Calculated properties

Within BLYP, Sn2SiGe3 in P3m1 (remark: doubtful: it includes the strain energy of another functional's geometry) is found to have a formation energy of 0.13 eV per atom.
Sn4Cu3Au in P-3m1 was studied in PBE, where its formation energy equals -0.07 eV per atom.
ordered Hf0.5Zr0.5TiNbN3 in C2 was studied in PET-OMAD-S (machine-learned potential), where its formation energy equals -1.69 eV per atom.
Within PW91, ordered Zr0.25Ti0.75Li in I4mm is found to have a formation energy of 0.11 eV per atom.
Within r2SCAN, 4H-NbSe2 in P-6m2 (remark: doubtful: it includes the strain energy of another functional's geometry) is found to have a formation energy of -0.97 eV per atom.
YTi2AlN4 in P-42m was studied in PBEsol, where its formation energy equals -1.36 eV per atom.
A two-dimensional (2D) nanosheet of NbMoSe4 in Pmma (1L) was studied in SevenNet-l3i5 (machine-learned potential) (remark: doubtful: it includes the strain energy of another functional's geometry), where its formation energy equals -0.76 eV per atom.
Zn6P3I2Br in P31m was studied in r2SCAN, where its formation energy equals -0.47 eV per atom.
ordered AgInSe1.5S0.5 in C2 was studied in SevenNet-0 (machine-learned potential), where its formation energy equals -0.43 eV per atom.
ordered Ta0.5Nb0.5N in Pmm2 was studied in PBEsol, where its formation energy equals -1.37 eV per atom.
Within PBEsol, ordered Al0.25In0.5Ga0.25Te in I422 is found to have a formation energy of -0.11 eV per atom.
A two-dimensional (2D) nanosheet of ordered InTe0.5S0.5 was studied in PBE (remark: doubtful: it includes the strain energy of another functional's geometry), where its formation energy equals -0.40 eV per atom.
ordered Sn0.25Ge0.5Si0.25O2 in Pmmn was studied in LDA (remark: doubtful: it includes the strain energy of another functional's geometry), where its formation energy equals -2.28 eV per atom.
Within PBE, W3Au5 in Im-3m is found to have a formation energy of 0.73 eV per atom.
Within revPBE, LiBiI4 in Imma (remark: doubtful: it includes the strain energy of another functional's geometry) is found to have a formation energy of -0.74 eV per atom.
Hf3CN2 in P-3m1 was studied in PET-OMAD-S (machine-learned potential), where its formation energy equals -1.69 eV per atom.
Within SevenNet-l3i5 (machine-learned potential), Ti3Ag in Pm-3m is found to have a formation energy of 0.05 eV per atom.
NiCuAl2 in P4/mmm was studied in PBEsol, where its formation energy equals -0.46 eV per atom.
Within PET-OMat-S (machine-learned potential), ordered W0.25Mo0.75 in P4/mmm is found to have a formation energy of -0.01 eV per atom.
TaW in Cmmm was studied in vdW-DF-cx (remark: doubtful: it includes the strain energy of another functional's geometry), where its formation energy equals -0.06 eV per atom.
Within AM05, MgZn5O6 in Cm is found to have a formation energy of -1.74 eV per atom.
Au3Al2GaTe6 in Cm was studied in PBE (remark: doubtful: it includes the strain energy of another functional's geometry), where its formation energy equals -0.20 eV per atom.
Within PET-OMat-S (machine-learned potential), PdNiGe2 in Pmn2_1 is found to have a formation energy of -0.33 eV per atom.
Within MS2, InGa5PSb5 in Pmm2 (remark: doubtful: it includes the strain energy of another functional's geometry) is found to have a formation energy of -0.12 eV per atom.